Simulation summary

[GW (G₀W₀@PBE)] PbTiO3 [R3m], -1% uniaxial strain parallel to [0001]: calculated band gap = 3.57 eV
[HSE06@PBE] InGaAl4As6 [C222], (001) biaxial strain, ε = -1.2%: calculated band gap = 1.96 eV
[GGA-PBE] InI3O9 [P6_3]: calculated band gap = 3.40 eV
[r²SCAN] Ni3SnPbS2 [R-3m], (0001) biaxial strain, ε = +1%: calculated band gap = 0.00 eV
[HSE] Ge2Si [Pmn21]: calculated band gap = 1.06 eV
[HSE06@PBE] ZrO2 [P42/nmc]: calculated band gap = 6.09 eV; vs experimental value: band gap 5.78 eV (tetragonal, direct)
[GGA-PBE] gamma-GeTe [Pnma]: calculated band gap = 0.39 eV; vs experimental value: GeTe (amorphous): optical gap 0.7 eV (298 K, Tauc gap)
[HSE06@PBE] Ga2Si2O7 [C2/c], in the unit cell of Al2Si2O7: calculated band gap = 6.33 eV